Computed values

| crystal | space group | functional | result |
|---|---|---|---|
| YMgAu6 | C2/m | DFT (r2SCAN) | nearest neighbours (Mg–Au) 2.85 Å; nearest neighbours (Au–Au) 2.89 Å; nearest neighbours (Y–Au) 2.98 Å |
| Na3U4O12 | R-3 | r2SCAN+U | nearest neighbours (U–O) 2.08 Å; nearest neighbours (Na–O) 2.38 Å |
| Hf₂SnN | R3m, no. 160 | DFT (r2SCAN) | nearest neighbours (Hf–N) 2.25 Å; nearest neighbours (Hf–Sn) 3.02 Å |
| Y₅NbN₆ | C2/m, no. 12 | DFT (r2SCAN) | nearest neighbours (Nb–N) 2.25 Å; nearest neighbours (Y–N) 2.38 Å |
| K₅Li₂PrF₁₀ | Pnma, no. 62 | DFT (r2SCAN) | nearest neighbours (Li–F) 1.79 Å; nearest neighbours (Pr–F) 2.36 Å; nearest neighbours (K–F) 2.57 Å |
| La2MgSi2 | P4/mbm | DFT (r2SCAN) | nearest neighbours (Si–Si) 2.40 Å; nearest neighbours (Mg–Si) 3.04 Å; nearest neighbours (La–Si) 3.15 Å |
| C₂₄H₁₆Au₂N₈Pt | P-1, no. 2 | r2SCAN+rVV10 | nearest neighbours (C–H) 1.08 Å; nearest neighbours (C–N) 1.16 Å; nearest neighbours (Au–C) 1.98 Å; nearest neighbours (Pt–N) 2.02 Å |
| C6H4BrN3O4 | P21/c | r2SCAN+rVV10 | nearest neighbours (H–N) 1.01 Å; nearest neighbours (C–H) 1.08 Å; nearest neighbours (O–N) 1.22 Å; nearest neighbours (C–N) 1.33 Å; nearest neighbours (C–C) 1.37 Å; nearest neighbours (C–Br) 1.89 Å |
| Ba₆PtAu₂P | R3, no. 146 | DFT (r2SCAN) | nearest neighbours (Ba–P) 3.17 Å; nearest neighbours (Ba–Pt) 3.18 Å; nearest neighbours (Ba–Au) 3.28 Å |
| Ca₃AgAu₆Ge₄ | Imm2, no. 44 | DFT (r2SCAN) | nearest neighbours (Au–Ge) 2.54 Å; nearest neighbours (Ge–Ge) 2.60 Å; nearest neighbours (Au–Au) 2.80 Å; nearest neighbours (Ag–Ge) 2.82 Å; nearest neighbours (Ca–Au) 3.07 Å; nearest neighbours (Ca–Ge) 3.12 Å |
| La₃CuAu₂In₃ | P-62m, no. 189 | DFT (r2SCAN) | nearest neighbours (Cu–In) 2.79 Å; nearest neighbours (Au–In) 3.08 Å; nearest neighbours (La–Au) 3.16 Å |
| Ba₅Rh₂Ag | I4/mcm, no. 140 | DFT (r2SCAN) | nearest neighbours (Ba–Rh) 3.16 Å; nearest neighbours (Ba–Ag) 3.70 Å |
| C₂₀H₁₆N₄O₄ | P-1, no. 2 | r2SCAN+rVV10 | nearest neighbours (H–N) 1.05 Å; nearest neighbours (C–H) 1.08 Å; nearest neighbours (C–O) 1.25 Å; nearest neighbours (C–N) 1.34 Å; nearest neighbours (C–C) 1.37 Å |
| Sc₄OsGa₃ | P4/mmm, no. 123 | DFT (r2SCAN) | nearest neighbours (Sc–Os) 2.77 Å; nearest neighbours (Sc–Ga) 2.87 Å |
| ScMgIr₄Ga₂ | P4/mmm, no. 123 | DFT (r2SCAN) | nearest neighbours (Ir–Ga) 2.64 Å; nearest neighbours (Mg–Ir) 2.64 Å; nearest neighbours (Sc–Ir) 2.68 Å |
| Ho₂YbSe₄ | Pnma, no. 62 | r2SCAN+rVV10 | nearest neighbours (Ho–Se) 2.80 Å; nearest neighbours (Yb–Se) 2.93 Å |
| Nb₂RuGa₃ | P6₃/mmc, no. 194 | DFT (r2SCAN) | nearest neighbours (Ga–Ga) 2.50 Å; nearest neighbours (Ru–Ga) 2.52 Å; nearest neighbours (Nb–Nb) 2.89 Å |
| Ca₂SnBi₂ | P6₃/mmc, no. 194 | r2SCAN+rVV10 | nearest neighbours (Sn–Bi) 2.98 Å; nearest neighbours (Ca–Bi) 3.29 Å |
| MoFe | R-3m, no. 166 | DFT (r2SCAN) | nearest neighbours (Fe–Fe) 2.37 Å; nearest neighbours (Mo–Mo) 2.43 Å; nearest neighbours (Mo–Fe) 2.51 Å |
| Li₂MnI₅ | Cm, no. 8 | r2SCAN+U+rVV10 | nearest neighbours (Mn–I) 2.71 Å; nearest neighbours (Li–I) 2.82 Å |
| AuRhSe4 | P2/m | DFT (r2SCAN) | nearest neighbours (Se–Se) 2.42 Å; nearest neighbours (Rh–Se) 2.49 Å; nearest neighbours (Au–Se) 2.51 Å |
| Bi₄CdS₇ | Cm, no. 8 | r2SCAN+rVV10 | nearest neighbours (Cd–S) 2.56 Å; nearest neighbours (Bi–S) 2.64 Å |
| Zr₂RuAl₃ | P6₃/mmc, no. 194 | DFT (r2SCAN) | nearest neighbours (Ru–Al) 2.61 Å; nearest neighbours (Zr–Al) 3.02 Å |
| Ta2W | Cmcm | DFT (r2SCAN) | nearest neighbours (Ta–W) 2.74 Å |